Calculations on an O atom (bonded to 1 In, 1 Ga and 1 Zn; 3.85 Å from the defect) at interstitial H (charge -1; as H on metal; nearest metals Zn at 1.8 Å, Zn at 2.0 Å, Ga at 2.0 Å, Ga at 2.8 Å and Zn at 3.1 Å) in amorphous InGaZnO4 cooled from the melt at 3 K/ps with LAK on r2SCAN geometries (remark: such values missed their lab check; a learned potential made the glass; usually not the lowest form at this charge) yield a ¹⁷O C_Q of 3.87 MHz.